DFT results

HSE12 run on LaZrPd₂Sb₂ [P3̄m1], (112̄0)-oriented surface, 9.1 Å thin film finished: work function = 3.65 eV
r2SCAN+rVV10 run on ordered LaP₀.₅As₀.₅ [R3̄m], (112̄0)-oriented surface, 6.4 Å thin film finished: work function = 3.43 eV
r²SCAN run on Hf₂ZrC₃ [I4/mmm], (110)-oriented surface, 9.3 Å thin film finished: work function = 3.96 eV
SG4 run on Ba2IrO3 [Immm], (010) surface, 8.0 Å film finished: work function = 2.13 eV
r²SCAN run on Ta₅Co [Cmmm], (010)-oriented surface, 13.3 Å thin film finished: work function = 4.67 eV
r2SCAN+rVV10+SOC run on YPd₂Au₈ [C2/m], (100)-oriented surface, 21.6 Å thin film finished: work function = 4.84 eV
HSE run on Sr₂LaAg₆ [P6/mmm], (101̄0)-oriented surface, 14.2 Å thin film finished: work function = 3.11 eV
r²SCAN run on AuBiAs [P2₁3], (001)-oriented surface, 9.8 Å thin film finished: work function = 4.30 eV